Simulation summary

polar o-ZrO2 (Pca2_1) with a cation sublattice that is 12.5% Nb and 3.12% vacant, the vacancies compensating the Nb, fully relaxed (zero stress), one Zr27Nb4O64 SQS realization, single ferroelectric domain, Voigt axes 1 ∥ long lattice vector and 3 ∥ P counted from fluorite
functional: DFT-r2SCAN
remark: not checked against measurements
piezoelectric constant d33: -2.5 pm/V
piezoelectric constant d31: -11.2 pm/V
piezoelectric constant d32: -4.5 pm/V
piezoelectric constant d15: -6.4 pm/V
piezoelectric constant d24: 6.9 pm/V
piezoelectric constant d33,f of a clamped film (along c): -5.91 pm/V

Ge-doped o-ZrO2 (Pca2₁) at 6.25% of the cation sites, with the dopants layered in successive adjacent cation planes perpendicular to b, zero stress, Zr30Ge2O64 supercell, single domain, axis 1 ∥ long axis, axis 3 ∥ P (fluorite reference)
functional: DFT (LDA)
remark: not checked against measurements
piezoelectric constant d33: -4.8 pm/V
piezoelectric constant d31: 0.0 pm/V
piezoelectric constant d32: -4.3 pm/V
piezoelectric constant d15: -4.3 pm/V
piezoelectric constant d24: 13.8 pm/V
piezoelectric constant d33,f of a clamped film (along c): -6.16 pm/V